When the Zr–O complex (Zr_Hf–Oᵢ) in m-HfO₂ (charge +1, spin 1/2, about C1 symmetry, nucleus: O with 2 Hf at 2.06 to 2.13 Å, 1 Zr at 2.10 Å and 1 O at 2.20 Å, 2.2 Å from the atom with the most spin) is calculated with hybrid DFT (HSE06) (remark: this charge is never the stable one), the ¹⁷O principal hyperfine coupling constant (smallest in magnitude) is -0.47 MHz, the oxygen-17 hyperfine interaction tensor eigenvalue with the middle absolute value is -0.83 MHz, the ¹⁷O principal hyperfine coupling constant (largest in magnitude) is -99.2 MHz and the core-polarisation term of the isotropic ¹⁷O HFCC is 28.0 MHz.
When the S–F complex (S_O–Fᵢ) in alpha-quartz SiO₂ (charge 0, spin 1/2, about C1 symmetry, nucleus: O with 2 Si at 1.61 to 1.62 Å, 2.88 Å from the atom with the most spin) is calculated with hybrid DFT (HSE06), the ¹⁷O principal hyperfine coupling constant (smallest in magnitude) is -10.4 MHz, the oxygen-17 hyperfine interaction tensor eigenvalue with the middle absolute value is -10.5 MHz, the ¹⁷O principal hyperfine coupling constant (largest in magnitude) is -21.2 MHz and the core-polarisation term of the isotropic ¹⁷O HFCC is 2.50 MHz.
When the Zn–vacancy complex (ZnAl–VAl) in α-Al₂O₃ [R3̄c, #167] (charge -1, spin 3/2, about C1 symmetry, nucleus: O with 2 Al at 1.85 to 1.91 Å and 1 Zn at 2.14 Å, 3.12 Å from the atom with the most spin) is calculated with hybrid DFT (HSE06) (remark: the ground state is unsure), the ¹⁷O principal hyperfine coupling constant (smallest in magnitude) is 21.8 MHz, the oxygen-17 hyperfine interaction tensor eigenvalue with the middle absolute value is 23.6 MHz, the ¹⁷O principal hyperfine coupling constant (largest in magnitude) is -93.0 MHz and the core-polarisation term of the isotropic ¹⁷O HFCC is 33.0 MHz.
When the Ga–vacancy complex (GaTi–VO) in rutile (TiO₂) (charge +2, spin 1/2, about C1 symmetry, nucleus: O with 3 Ti at 1.90 to 2.01 Å, 2.77 Å from the atom with the most spin, mean of 2 alike) is calculated with hybrid DFT (HSE06), the ¹⁷O principal hyperfine coupling constant (smallest in magnitude) is -1.30 MHz, the oxygen-17 hyperfine interaction tensor eigenvalue with the middle absolute value is -1.54 MHz, the ¹⁷O principal hyperfine coupling constant (largest in magnitude) is -13.3 MHz and the core-polarisation term of the isotropic ¹⁷O HFCC is 3.15 MHz.
When the Fe–Hf complex (FeGa–HfGa) in monoclinic Ga₂O₃ (charge +1, spin 5/2, on the Ga site with 6 O at a mean 2.00 Å and the Ga site with 6 O at a mean 2.00 Å, about C1 symmetry, nucleus: O with 1 Ga at 1.85 Å, 1 Fe at 2.01 Å and 1 Hf at 2.01 Å, 2.01 Å from the atom with the most spin) is calculated with hybrid DFT (HSE06), the ¹⁷O principal hyperfine coupling constant (smallest in magnitude) is -9.20 MHz, the oxygen-17 hyperfine interaction tensor eigenvalue with the middle absolute value is -10.3 MHz, the ¹⁷O principal hyperfine coupling constant (largest in magnitude) is -16.4 MHz and the core-polarisation term of the isotropic ¹⁷O HFCC is 2.61 MHz.
When the Ga–Li complex (GaMg–LiMg) in rocksalt MgO (charge -1, spin 1/2, about C2v symmetry, nucleus: O with 1 Ga at 2.03 Å, 4 Mg at 2.07 to 2.10 Å and 1 Li at 2.21 Å, 2.03 Å from the atom with the most spin, mean of 2 alike) is calculated with hybrid DFT (HSE06) (remark: this charge is never the stable one), the ¹⁷O principal hyperfine coupling constant (smallest in magnitude) is -95.7 MHz, the oxygen-17 hyperfine interaction tensor eigenvalue with the middle absolute value is -95.7 MHz, the ¹⁷O principal hyperfine coupling constant (largest in magnitude) is -126 MHz and the core-polarisation term of the isotropic ¹⁷O HFCC is 6.25 MHz.
When the F–N complex (FO–NO) in rutile GeO₂ [P4₂/mnm, #136] (charge +1, spin 1/2, about C2v symmetry, nucleus: O with 3 Ge at 1.89 to 1.90 Å, 2.65 Å from the atom with the most spin, mean of 4 alike) is calculated with hybrid DFT (HSE06), the ¹⁷O principal hyperfine coupling constant (smallest in magnitude) is -2.43 MHz, the oxygen-17 hyperfine interaction tensor eigenvalue with the middle absolute value is -2.87 MHz, the ¹⁷O principal hyperfine coupling constant (largest in magnitude) is -14.5 MHz and the core-polarisation term of the isotropic ¹⁷O HFCC is 2.72 MHz.
When Ni on Zr's site in monoclinic ZrO2 [P21/c] (charge -1, spin 1/2, about C1 symmetry, nucleus: O with 1 Ni at 1.87 Å and 2 Zr at 2.06 to 2.14 Å, 1.87 Å from the atom with the most spin) is calculated with hybrid DFT (HSE06), the ¹⁷O principal hyperfine coupling constant (smallest in magnitude) is -8.98 MHz, the oxygen-17 hyperfine interaction tensor eigenvalue with the middle absolute value is 9.62 MHz, the ¹⁷O principal hyperfine coupling constant (largest in magnitude) is -9.99 MHz and the core-polarisation term of the isotropic ¹⁷O HFCC is -6.61 MHz.
When the Si–H complex (Si_Hf–Hᵢ) in HfZrO₄ [Pc, #7] (polar orthorhombic phase, Hf and Zr in alternate (001) planes, charge 0, spin 1/2, about C1 symmetry, nucleus: O with 1 H at 1.00 Å, 2 Zr at 2.17 to 2.29 Å and 1 Hf at 2.22 Å, 2.81 Å from the atom with the most spin) is calculated with hybrid DFT (HSE06) (remark: this charge is never the stable one), the ¹⁷O principal hyperfine coupling constant (smallest in magnitude) is -49.8 MHz, the oxygen-17 hyperfine interaction tensor eigenvalue with the middle absolute value is -49.8 MHz, the ¹⁷O principal hyperfine coupling constant (largest in magnitude) is -95.7 MHz and the core-polarisation term of the isotropic ¹⁷O HFCC is 12.0 MHz.
We ran hybrid DFT (HSE06) on a La substitutional on Hf (LaHf) in zircon-type HfSiO₄ (charge +1, spin 1, about C1 symmetry, nucleus: O with 1 Si at 1.60 Å, 1 Hf at 2.12 Å and 1 La at 2.44 Å, 2.42 Å from the atom with the most spin) (remark: the defect's images may have set the spin's place) and found that its ¹⁷O principal hyperfine coupling constant (smallest in magnitude) is 4.99 MHz, its oxygen-17 hyperfine interaction tensor eigenvalue with the middle absolute value is 5.10 MHz, its ¹⁷O principal hyperfine coupling constant (largest in magnitude) is -17.6 MHz and its core-polarisation term of the isotropic ¹⁷O HFCC is 6.34 MHz.
We ran hybrid DFT (HSE06) on the P–P complex (PSi–PSi) in zircon (ZrSiO₄) (charge +1, spin 1/2, about Cs symmetry, nucleus: O with 1 P at 1.55 Å and 2 Zr at 2.24 to 2.33 Å, 4.37 Å from the atom with the most spin, mean of 2 alike) (remark: this charge is never the stable one) and found that its ¹⁷O principal hyperfine coupling constant (smallest in magnitude) is -2.41 MHz, its oxygen-17 hyperfine interaction tensor eigenvalue with the middle absolute value is -2.52 MHz, its ¹⁷O principal hyperfine coupling constant (largest in magnitude) is -3.04 MHz and its core-polarisation term of the isotropic ¹⁷O HFCC is -0.03 MHz.
We ran hybrid DFT (HSE06) on the O–O complex (Oᵢ–Oᵢ) in cubic Y₂O₃ (charge -1, spin 1/2, about C1 symmetry, nucleus: O with 4 Y at 2.22 to 2.29 Å, 2.78 Å from the atom with the most spin) (remark: this charge is never the stable one) and found that its ¹⁷O principal hyperfine coupling constant (smallest in magnitude) is -0.28 MHz, its oxygen-17 hyperfine interaction tensor eigenvalue with the middle absolute value is -0.31 MHz, its ¹⁷O principal hyperfine coupling constant (largest in magnitude) is -14.9 MHz and its core-polarisation term of the isotropic ¹⁷O HFCC is 3.93 MHz.
We ran hybrid DFT (HSE06) on the O–vacancy complex (OP–VIn) in zincblende InP [F4̄3m, #216] (charge -1, spin 1/2, about Cs symmetry, nucleus: O with 3 In at 2.18 Å, part of the defect, 4.82 Å from the atom with the most spin) and found that its ¹⁷O principal hyperfine coupling constant (smallest in magnitude) is -0.04 MHz, its oxygen-17 hyperfine interaction tensor eigenvalue with the middle absolute value is 0.33 MHz, its ¹⁷O principal hyperfine coupling constant (largest in magnitude) is 0.38 MHz and its core-polarisation term of the isotropic ¹⁷O HFCC is 0.08 MHz.